crystal, space group, functional, remark, result
Ag2MoI4O14, C2/c, MS2, -, theoretical energy band gap 1.99 eV
green phase BaEr2CuO5, -, r2SCAN+D4, 4f levels left out, theoretical minimum direct energy gap 1.59 eV
FeSi-type CrSi, -, LAK, in its own antiferromagnetic order, magnetic moment 0.00 μ_B/atom
potassium red bronze (KMo3O9), -, vdW-DF3-opt2, -, formation energy -2.17 eV atom⁻¹